{"compound": "FeCr2Se4", "space_group": "C2/m", "system": "(001) slab", "method": "DFT-r2SCAN", "surface energy [J/m²]": 0.40}
{"compound": "Y2Pd5Au5", "space_group": "C2/m", "method": "DFT-r2SCAN", "net magnetic moment [μB per atom]": 0.00}